First-principles data

Task: estimate the VASP (PBEsol) result for the Σ5(210) symmetric tilt grain boundary of Cu with segregated B and Mo.
Answer: grain-boundary energy γGB -0.927 J/m2, interfacial work of separation 3.70 J/m2 and grain boundary excess volume per unit area 0.884 angstrom

Task: estimate the HSE06 result for PbLaBiO6 (space group P312).
Answer: theoretical bandgap energy 3.09 eV

Q: What does our DFT code (r²SCAN) give for GaP, doped with 10^17 cm⁻³ Be, grown at 900 °C with anion share 0.5 (remark: in holes, at the solubility limit)?
A: The log10 of the maximum achievable doping in cm⁻³ is 20.13.

Task: estimate the r²SCAN+rVV10 result for Cu2CdI4 (space group I-42m).
Answer: volume 32.0 A^3/atom

Task: estimate the r²SCAN result for an YNi4In(111) slab (space group F-43m) (no spin).
Answer: surface formation energy 1.77 J/m2

Q: What does r²SCAN+rVV10 give for Na4MgHgF8 (space group Immm)?
A: The theoretical density is 3.94 g/cm^3, the decomposition energy (negative if stable) is 68 meV per atom and the cohesive energy is 3.84 eV/atom.

When LiPO3 (monoclinic, P2/c) is measured, the formation enthalpy is -1254.8 kJ/mol, or -2.601 eV/atom (298 K).
Q: What does r²SCAN+rVV10 give for LiPO3 (space group P31)?
A: The formation energy from the elements is -2.45 eV/atom.

Task: estimate the band alignment in G0W0 (on r²SCAN's bands) result for a PbSiO4(100) slab (space group I41/amd).
Answer: G0W0 ionization potential 9.38 eV and E_vac − E_CBM (G0W0, most stable face) 7.11 eV